When a substitutional Be dopant in diamond cubic Si (space group Fd-3m, no. 227) (in its lowest form at each charge) is calculated with HSE06 (remark: the spin is unsure), the lowest eigenvalue of the elastic dipole tensor in charge state 0 (positive for lattice expansion) is -6.1 eV, the intermediate principal elastic dipole component, charge 0 (sign convention: positive = expansive) is -6.1 eV and the largest principal value of the elastic dipole tensor in charge state 0 (positive for lattice expansion) is 1.4 eV.
When CH3C(CH3)N surface species on a CoSi2(111) slab with silicon termination is calculated with rev-vdW-DF2 (remark: this method missed its lab check), the formation energy referenced to gas-phase CH4, NH3 and H2 is 1.82 eV.
We ran r²SCAN+rVV10 on wurtzite Al0.958La0.042N, 180° domain wall, (11-20) wall plane (the armchair inversion boundary, one random arrangement of 240 sites) and found that its a-axis length of the single-domain crystal is 3.138 angstrom and its monodomain lattice parameter c is 5.031 angstrom.
When an In atom (bonded to 5 O; 3.21 Å from the defect) at interstitial H (charge -1; as a hydroxyl; nearest metals Ga at 2.5 Å, Ga at 2.7 Å, In at 2.7 Å, Zn at 2.7 Å and Ga at 2.8 Å) in amorphous InGaZnO4 is calculated with r2SCAN (remark: such values missed their lab check, which had only other elements; a learned potential made the glass; it may ionize in a larger cell; metals trap two of the electrons, and in HSE06 such forms are almost never as stable as charge +1; includes a lasting rearrangement of the glass), the C_Q(¹¹⁵In) is 258 MHz and the quadrupolar asymmetry parameter ηQ is 0.21.
We ran PBE0-D3(BJ)//ωB97X-D3(BJ) on gaseous RhF(NH2)⁻ (triplet, anion of: amidofluororhodium) (remark: the singlet is spin-contaminated, so the true gap is probably about twice this) and found that its Eel(S = 0) − Eel(S = 1) is 0.25 eV.
We ran rev-vdW-DF2 on Mo(111) slab with a C6H6 adsorbate layer (1.2 nm² cell) (remark: not checked against measurements) and found that its mean energy of adsorption per adsorbed species at 0.8 nm⁻² (more negative = stronger binding, zero = unbound) is -1.95 eV, its mean energy of adsorption per adsorbed species at 1.7 nm⁻² (more negative = stronger binding, zero = unbound) is -1.86 eV, its mean energy of adsorption per adsorbed species at 2.5 nm⁻² (more negative = stronger binding, zero = unbound) is -1.73 eV and its mean energy of adsorption per adsorbed species at 3.3 nm⁻² (more negative = stronger binding, zero = unbound) is -1.45 eV.
When an In atom (bonded to 5 O at 2.08 to 2.22 Å) in amorphous In-Ga-Zn oxide (In:Ga:Zn = 4:2:3) (defect-free, quenched sample 1) is calculated with HSE06 on r²SCAN geometries (remark: such values missed their lab check, which had only other elements; a learned potential made the glass; the sign means little, as η is near 1), the C_Q(¹¹⁵In) is 159 MHz.
We ran PBEsol + Landauer transport on Mn_Cu substitution at the (101)[010] STGB in θ-CuAl2 (4.34 solute atoms per nm²) (remark: the same calculation in r2SCAN missed its lab check on pure metals' clean boundaries; a lower structure of the clean boundary exists; the solute hardly binds there; the solute's site lies off the boundary plane; the functionals differ widely on the added resistance; what a magnetic solute adds depends strongly on the functional; the functionals differ on the solute's moment; may not be converged) and found that its spin-up specific resistance is 2.08 fΩ m² and its RA_↓ is 2.88 fΩ m².